DFT results

| crystal | space group | functional | energy separation between the two highest valence bands [eV] |
|---|---|---|---|
| BaLu2O4 | Cmcm, #63 | r2SCAN | 0.00 |
| iridium trifluoride | Fd-3m, #227 | r2SCAN | 0.00 |
| C22H18F4I2N2S2 | P-1 | r2SCAN+rVV10 | 0.00 |
| Ag2CdSiTe3S | Cm, #8 | r2SCAN+rVV10 | 0.19 |
| Li2Se2O7 | Pnma, #62 | r2SCAN | 0.00 |
| CsKGeSeS2 | C2/m, #12 | r2SCAN+rVV10 | 0.06 |
| Cu2MgSiSe2S2 | C2, #5 | r2SCAN | 0.00 |
| KB3SeO7 | P2_1/c, #14 | r2SCAN | 0.00 |
| LaYCl6 | R-3 | r2SCAN+rVV10 | 0.00 |
| HgAlCl4 | P-1, #2 | r2SCAN+rVV10 | 0.57 |
| Cs2AgYBr6 | Fm-3m, #225 | r2SCAN+rVV10 | 0.00 |
| Sr(OH)Cl·2H2O | P4/nmm, #129 | r2SCAN+rVV10 | 0.00 |
| aluminum oxide | C2/m, #12 | r2SCAN | 0.00 |
| C30H32N2O8 | P-1, #2 | r2SCAN+rVV10 | 0.41 |
| RbHP2O6 | C2/c | r2SCAN | 0.01 |
| C24H14F12N4O8Rh2 | P-1, #2 | r2SCAN+rVV10 | 0.00 |
| Na2TlAcBr6 | R3 | r2SCAN+rVV10 | 0.60 |
| CsNaSiH6 | P312, #149 | r2SCAN | 0.11 |
| RhAsCl2 | P3m1, #156 | r2SCAN+rVV10 | 0.04 |
| RbNa2AgBr4 | Cmcm, #63 | r2SCAN+rVV10 | 0.00 |
| lanthanum tantalate | P2_1/c, #14 | r2SCAN | 0.21 |
| Sn2TeBr2 | R-3m, #166 | r2SCAN+rVV10 | 1.05 |
| KLiCdH4 | P6_3, #173 | r2SCAN | 0.00 |
| TlCrO4F | C2/m | r2SCAN | 0.04 |
| LiLu(CN2)2 | Pbcn, #60 | r2SCAN | 0.00 |
| tetragonal Sr2CaWO6 | - | r2SCAN | 0.00 |
| SrYAuSe2S | Cmcm, #63 | r2SCAN | 0.08 |
| Na2BaNb2O7 | Imm2, #44 | r2SCAN | 0.33 |
| K2TlAsCl6 | R3, #146 | r2SCAN+rVV10 | 1.68 |
| YInSnBr6 | P312, #149 | r2SCAN+rVV10 | 1.08 |
| bismuth tungstate | P4_2/mnm, #136 | r2SCAN | 0.16 |
| Zr3TiS8 | R-3m, #166 | r2SCAN+rVV10 | 0.00 |